With DD-RSH-CAM, we obtain for Br replacing O (BrO) in tetragonal hafnium(IV) oxide (remark: this charge state isn't settled) a distance from the Br atom to its nearest neighbour, O (charge +3) of 1.80 Å, a displacement of the Br atom from the lattice site (charge +3) of 0.33 Å, a distance from the Br atom to its nearest neighbour, Hf (charge +1) of 2.52 Å, a displacement of the Br atom from the lattice site (charge +1) of 0.43 Å, a distance from the Br atom to its nearest neighbour, Hf (charge -1) of 2.54 Å and a displacement of the Br atom from the lattice site (charge -1) of 0.41 Å.